Simulation summary

Cu$_2$As$_2$O$_7$ (space group C2)
functional: DFT-PBE
remark: not the ground state
formation energy: -0.9 eV per atom

NaLi$_2$F$_3$ (space group Immm)
functional: PBE+D3(BJ)
remark: doubtful: it includes the strain energy of another functional's geometry
formation energy: -2.9 eV per atom

cubic CsPbBr$_3$ (space group Pm$\bar{3}$m)
functional: vdW-DF-cx
formation energy: -1.7 eV per atom

SrPbTi$_2$O$_6$ (space group P4/mmm)
functional: DFT-r2SCAN
formation energy: -3.0 eV per atom